DFT results

r²SCAN+rVV10 predicts that CsKV2Cl6 (space group Pmmn) has an E_f of -2.0 eV/atom.

r²SCAN gives Sc2Pt5In4 (space group P3m1) an E_f of -0.9 eV/atom.